RPBE gives near-interfacial oxygen vacancy in the SiO₂/Si(001) system (0.0 Å into the Si from interface 1, total charge 0, reaction: Si-Si + H2 → Si-H + H-Si) (remark: one path at one site in one model; the products have a lower arrangement; not checked against measurements) an energy of the final state relative to the neutral site alone and H2 in the gas of 1.01 eV.